{"formula": "Sn2TiC3", "sg": "No. 186", "xc": "DFT (r2SCAN)", "calculated band gap [eV]": 1.29}
{"formula": "AlPdBaSi2", "sg": "No. 119", "xc": "hybrid DFT (HSE06)", "calculated band gap [eV]": 0.00}
{"formula": "VFe2Ga", "sg": "Fm-3m", "xc": "hybrid DFT (HSE06)", "calculated band gap [eV]": 1.11}
{"formula": "LiLuNiSn", "sg": "F-43m", "case": "+2% biaxial strain in the (001) plane", "xc": "DFT (PBEsol)", "calculated band gap [eV]": 0.33}
{"formula": "Fe2CoGe", "sg": "P4/mmm", "xc": "BEEF-vdW", "calculated band gap [eV]": 0.00}
{"formula": "Ga3Sc5N8", "sg": "No. 47", "case": "on the lattice of Sc5In3N8", "xc": "DFT (PBEsol)", "calculated band gap [eV]": 0.72}
{"formula": "Sc2SbAsO6", "sg": "No. 160", "case": "+0.8% biaxial strain in the (10-10) plane", "xc": "hybrid DFT (HSE06)", "calculated band gap [eV]": 5.15}
{"formula": "Au3FrS2", "sg": "No. 12", "xc": "DFT (PBEsol)", "calculated band gap [eV]": 1.76}
{"formula": "AlIn3As2Sb2", "sg": "No. 156", "case": "+1% uniaxial strain along [0001]", "xc": "hybrid DFT (HSE06)", "calculated band gap [eV]": 0.00}
{"formula": "Ti5NbC6", "sg": "No. 164", "case": "-1.5% uniaxial strain along [0001]", "xc": "DFT (r2SCAN)", "calculated band gap [eV]": 0.00}
{"formula": "AgLuSrSe3", "sg": "No. 63", "xc": "hybrid DFT (HSE06)", "calculated band gap [eV]": 2.26}
{"formula": "Ga4Se3S5", "sg": "No. 1", "case": "-2.4% biaxial strain in the (001) plane", "xc": "optB86b-vdW", "calculated band gap [eV]": 0.88}